Relaxed structures from a DFT study of the aqueous oxidation of the Si-Ge bond of SiH(GeH3)2-GeH3 (a cluster model of SiGe) by H2O2 with NH3; 3 further explicit waters, its parts already together, multistep oxidation

They can include metastable forms and fragments. Learned potentials proposed many of the starting structures.

The reactants' complex (3 Ge, 21 H, 1 N, 5 O and 1 Si atoms, singlet), relaxed in B3LYP-D4 in a continuum of water:
31
pbc="F F F"
Ge 0.326 2.941 1.766
Si -0.176 1.583 -0.135
Ge 1.856 0.876 -1.177
Ge -1.5 2.81 -1.702
O -1.221 -3.326 0.245
O -0.22 -2.851 -0.678
N -1.607 -1.242 -2.258
O 1.464 -0.922 2.634
O -1.153 -1.621 2.332
O 2.203 -2.468 0.517
H -0.954 3.327 2.538
H 1.269 2.203 2.741
H 1.029 4.24 1.322
H -0.944 0.392 0.313
H 2.431 2.035 -2.02
H 2.918 0.484 -0.131
H 1.623 -0.327 -2.114
H -0.793 4.131 -2.069
H -2.886 3.155 -1.115
H -1.717 2.008 -3.003
H -1.17 -2.673 1
H -0.746 -2.203 -1.291
H -1.017 -0.576 -2.761
H -2.12 -1.775 -2.964
H -2.299 -0.692 -1.743
H 1.661 0.008 2.441
H 1.815 -1.435 1.862
H -0.224 -1.297 2.467
H -1.66 -0.829 2.097
H 2.478 -3.348 0.815
H 1.332 -2.608 0.071

The products' complex (3 Ge, 21 H, 1 N, 5 O and 1 Si atoms, singlet), relaxed in B3LYP-D4 in a continuum of water:
31
pbc="F F F"
Ge 1.564 -2.287 -2.246
Si 2.006 -0.908 -0.328
Ge 2.143 -2.344 1.593
Ge -2.235 -1.686 0.414
O -1.635 -0.352 -0.667
O 0.875 0.233 -0.133
N 0.736 2.74 -0.961
O 0.057 1.054 2.251
O -3.049 1.933 -0.455
O -1.179 3.274 1.101
H 0.288 -3.143 -2.071
H 2.724 -3.27 -2.54
H 1.357 -1.444 -3.53
H 3.373 -0.328 -0.533
H 0.782 -3.011 1.898
H 2.56 -1.584 2.877
H 3.169 -3.488 1.4
H -1.929 -1.308 1.875
H -3.743 -1.742 0.137
H -1.523 -2.99 0.018
H 0.342 2.824 -1.903
H -0.67 -0.136 -0.48
H 1.625 3.248 -0.924
H 0.877 1.704 -0.702
H 0.068 3.137 -0.265
H 0.391 0.698 1.376
H -0.604 0.407 2.542
H -2.538 1.085 -0.574
H -3.135 2.304 -1.346
H -1.905 2.864 0.574
H -0.791 2.518 1.602

An intermediate (3 Ge, 21 H, 1 N, 5 O and 1 Si atoms, singlet), relaxed in B3LYP-D4 in a continuum of water:
31
pbc="F F F"
Ge 1.132 -0.327 -4.148
Si 0.607 0.262 -1.714
Ge 2.718 -0.602 -0.98
Ge -1.271 -1.246 -1.709
O 0.865 1.833 0.567
O 0.054 0.736 0.044
N 0.091 -1.227 1.986
O -1.979 0.335 3.178
O 0.355 1.794 3.25
O -2.484 1.392 0.732
H 2.308 0.508 -4.768
H 1.542 -1.794 -4.517
H -0.027 -0.05 -5.171
H 0.513 1.697 -2.111
H 2.934 -0.595 0.556
H 3.916 0.161 -1.6
H 2.873 -2.074 -1.438
H -0.835 -2.598 -2.325
H -2.407 -0.705 -2.611
H -1.915 -1.568 -0.336
H 0.668 1.795 1.542
H -3.084 0.876 0.173
H 0.162 -0.529 1.198
H -0.7 -0.928 2.588
H -0.084 -2.165 1.611
H 0.959 -1.235 2.531
H -2.331 0.708 2.327
H -2.718 0.32 3.804
H 0.235 2.7 3.571
H -1.574 1.166 0.402
H -0.523 1.359 3.366
